formula & space group & system & method & mean outward relaxation of the nearest neighbours around the defect [angstrom] & largest atomic shift in the host crystal [angstrom] \\
\hline
HfTiSi2O8 & I-4m2 & neutral Ti-on-Si antisite (site 1 of 2), 36-atom cell & PBEsol & 0.135 & 0.135 \\